compound & case & method & remark & result \\
\hline
gaseous Ge2H4 & name: digermene & ωB97M-V//ωB97X-D3(BJ) & - & vertical IP 8.02 eV \\
gaseous Mo(CO)2(NH3) & name: amminedicarbonylmolybdenum & ωB97M-V//ωB97X-D3(BJ) & not checked against measurements; a ground state's spin is unsure & vertical IP 6.51 eV; EA_v 0.50 eV; electron affinity E(optimized neutral) − E(optimized anion) 0.55 eV \\
gaseous Mg(NH2) & name: amidomagnesium & CCSD(T)//ωB97X-D3(BJ) & not checked against measurements & vertical IP 7.14 eV; adiabatic IE 7.08 eV; EA_v 1.03 eV; electron affinity E(optimized neutral) − E(optimized anion) 1.09 eV; vertical detachment energy (VDE) of the anion 1.11 eV \\
gaseous RuCl3(OH) & name: trichloro(hydroxo)ruthenium & ωB97M-V//ωB97X-D3(BJ) & not checked against measurements & vertical IP 9.76 eV; adiabatic IE 9.63 eV; EA_v 2.74 eV; electron affinity E(optimized neutral) − E(optimized anion) 3.96 eV; vertical detachment energy (VDE) of the anion 4.66 eV \\
gaseous Fe(allyl) & name: (allyl)iron & r2SCAN-D4//ωB97X-D3(BJ) & not checked against measurements; a ground state's spin is unsure & vertical IP 6.83 eV; adiabatic IE 6.55 eV; EA_v 0.82 eV; electron affinity E(optimized neutral) − E(optimized anion) 0.99 eV \\
gaseous SnH2(vinyl) & name: dihydrido(vinyl)tin & ωB97M-V//ωB97X-D3(BJ) & not checked against measurements & vertical IP 7.75 eV; adiabatic IE 6.97 eV; EA_v 1.23 eV; electron affinity E(optimized neutral) − E(optimized anion) 1.87 eV; vertical detachment energy (VDE) of the anion 2.38 eV \\
gaseous tBuCOOH & name: pivalic acid & r2SCAN-D4//ωB97X-D3(BJ) & this method's mean absolute error is over its lab check's limit & vertical IP 9.85 eV \\
gaseous TiCl2(NH3) & name: amminedichlorotitanium & ωB97M-V//ωB97X-D3(BJ) & not checked against measurements & vertical IP 7.19 eV; adiabatic IE 6.88 eV \\
gaseous TeO(OH)2 & name: dihydroxooxotellurium & CCSD(T)//ωB97X-D3(BJ) & not checked against measurements & vertical IP 10.59 eV; adiabatic IE 10.14 eV; electron affinity E(optimized neutral) − E(optimized anion) 1.08 eV; vertical detachment energy (VDE) of the anion 2.65 eV \\
gaseous CuHCl & name: chlorohydridocopper & PBE0-D3(BJ)//ωB97X-D3(BJ) & not checked against measurements & vertical IP 10.78 eV; adiabatic ionisation potential (AIP) for forming the rearranged cation 7.40 eV \\
gaseous Sn(iPr) & name: isopropyltin & PBE0-D3(BJ)//ωB97X-D3(BJ) & not checked against measurements & vertical IP 6.64 eV; adiabatic IE 6.57 eV; EA_v 0.96 eV; electron affinity E(optimized neutral) − E(optimized anion) 1.07 eV; vertical detachment energy (VDE) of the anion 1.06 eV \\
gaseous GaClI2 & name: chlorodiiodogallium & ωB97M-V//ωB97X-D3(BJ) & - & vertical IP 9.89 eV \\
gaseous RhOI2 & name: diiodooxorhodium & r2SCAN-D4//ωB97X-D3(BJ) & not checked against measurements & vertical IP 8.82 eV; adiabatic ionisation potential (AIP) for forming the rearranged cation 9.81 eV; electron affinity E(optimized neutral) − E(optimized anion) 3.21 eV \\
gaseous TeEtCl & name: chloro(ethyl)tellurium & CCSD(T)//ωB97X-D3(BJ) & not checked against measurements & vertical IP 8.28 eV; adiabatic IE 8.24 eV; EA_v 0.37 eV; electron affinity E(optimized neutral) − E(optimized anion) 1.45 eV; vertical detachment energy (VDE) of the anion 2.44 eV \\
gaseous AuF2 & name: gold difluoride & r2SCAN-D4//ωB97X-D3(BJ) & not checked against measurements; not a one-electron transition, so may not be a spectrum's first strong band & vertical IP 12.00 eV \\
gaseous Ga(iPr) & name: isopropylgallium & r2SCAN-D4//ωB97X-D3(BJ) & this method's mean absolute error is over its lab check's limit & vertical IP 7.21 eV \\
gaseous N2 & name: nitrogen & PBE0-D3(BJ)//ωB97X-D3(BJ) & - & vertical IP 15.75 eV; adiabatic IE 15.73 eV \\
gaseous CaF2 & name: calcium difluoride & ωB97M-V//ωB97X-D3(BJ) & not checked against measurements & vertical IP 11.96 eV; adiabatic IE 10.89 eV; EA_v 0.43 eV; electron affinity E(optimized neutral) − E(optimized anion) 0.61 eV; vertical detachment energy (VDE) of the anion 0.77 eV \\
gaseous AlMe(OH2) & name: aqua(methyl)aluminium & CCSD(T)//ωB97X-D3(BJ) & not checked against measurements & vertical IP 6.93 eV; adiabatic IE 6.60 eV \\
gaseous PHF2 & name: difluorophosphine & ωB97M-V//ωB97X-D3(BJ) & - & vertical IP 10.91 eV \\
gaseous Rh(CO)3 & name: tricarbonylrhodium & CCSD(T)//ωB97X-D3(BJ) & not checked against measurements & vertical IP 7.74 eV; adiabatic IE 7.40 eV; EA_v 1.76 eV; electron affinity E(optimized neutral) − E(optimized anion) 2.39 eV; vertical detachment energy (VDE) of the anion 3.15 eV \\
gaseous CHI & name: iodomethylene & ωB97M-V//ωB97X-D3(BJ) & a ground state's spin is unsure & vertical IP 9.13 eV; adiabatic IE 8.63 eV \\
gaseous AsH(iPr) & name: hydrido(isopropyl)arsenic & r2SCAN-D4//ωB97X-D3(BJ) & not checked against measurements & vertical IP 8.50 eV; adiabatic ionisation potential (AIP) for forming the rearranged cation 7.80 eV; EA_v 0.89 eV; electron affinity E(optimized neutral) − E(optimized anion) 0.98 eV; vertical detachment energy (VDE) of the anion 0.97 eV \\
gaseous TiCl(NH3) & name: amminechlorotitanium & PBE0-D3(BJ)//ωB97X-D3(BJ) & not checked against measurements; a ground state's spin is unsure & vertical IP 6.18 eV; adiabatic IE 5.88 eV; EA_v 0.58 eV; electron affinity E(optimized neutral) − E(optimized anion) 0.64 eV \\